Simulation summary

| Crystal | Symmetry | Functional | Result | measured |
|---|---|---|---|---|
| ferroelectric RDP (RbH$_{2}$PO$_{4}$) | - | r2SCAN | shear modulus 13.5 GPa; Young's modulus 34.7 GPa; Poisson ratio 0.29; density 2.85 g/cm³; hydrostatic bulk modulus 27.1 GPa; universal anisotropy index 3.9 | RbH2PO4 (tetragonal, I-42d): density 2.866 g/cm³ (293 K) |
| AgAu$_{3}$Zn | P$\bar{1}$, No. 2 | r2SCAN | volume 16.7 Å³/atom | - |
| CaB$_{3}$O$_{3}$(OH)$_{5}$·H$_{2}$O | P$\bar{1}$, No. 2 | r2SCAN+rVV10 | mean electron mass 0.62 m_e | - |
| K$_{2}$HfTiO$_{5}$ | Cmc2$_{1}$, No. 36 | r2SCAN | mean electron mass 10.00 m_e | - |